DFT results

Task: estimate the r2SCAN+U result for SrCaCo(PO4)2 (space group P-1).
Answer: mean Bader charge on strontium atoms 1.71 e, mean Bader charge on calcium atoms 1.63 e, mean Bader charge on cobalt atoms 1.45 e, mean Bader charge on phosphorus atoms 3.87 e and mean Bader charge on oxygen atoms -1.56 e

Task: estimate the r2SCAN+rVV10 result for Ti2Se2S (space group R-3m).
Answer: Fermi-level density of states 0.40 per eV per atom

Task: estimate the r2SCAN meta-GGA result for V3AsN (space group Cmcm).
Answer: mean atoms-in-molecules (AIM) basin volume for V 10.1 Å³, mean atoms-in-molecules (AIM) basin volume for As 20.4 Å³ and mean atoms-in-molecules (AIM) basin volume for N 9.8 Å³

Task: estimate the r2SCAN meta-GGA result for V6PdAs (space group Pm-3).
Answer: B0 203 GPa